Simulation summary

[HSE06] Nb3Rh (Pm-3n), W substituting for Nb, 1 in 24: mean density of states in a window of roughly ±0.4 eV centred on EF = 0.584 states/eV per atom
[r2SCAN] LuCuCoP2 (I-4m2, #119): a = 3.800 Å, lattice parameter c = 9.481 Å, ρ = 8.717 g/cm3, mean nearest-neighbour distance = 2.396 Å, separation of the closest pair of atoms = 2.265 Å